Calculated properties

Within PBE+U, silver chromium fluoride (Ag₂CrF₅) (No. 15) is found to have a magnetization M of 0.00 μ_B/atom.
Al₂Tl₂SO₃ (No. 166) was studied in DFT-PBE, where its formation energy from the elements equals -1.72 eV atom⁻¹.
Within DFT-r2SCAN, WNb (Cmmm) is found to have a mean atomic volume of 16.8 A^3/atom.
magnesium cadmium mercury telluride (MgCd₂HgTe₄) (No. 8) (under uniaxial strain of +1.2% in the [001] direction) was studied in DFT-PBEsol, where its calculated smallest valence-to-conduction band gap at the same k-point equals 0.665 eV.